* Ba3In (P6_3/m, no. 176): revTPSS computed band gap 0.00 eV
* 2H-MoS2: r2SCAN+rVV10 magnetic moment 0.00 μB per atom
* stannite-type Cu2HgSiTe4: r2SCAN, at 300 K with vibrations volume at 300 K with vibrations by r2SCAN 28.30 Å³ per atom
* BaCdGa4O8 (Imm2, no. 44), (211) surface: r²SCAN surface energy 1.19 J/m²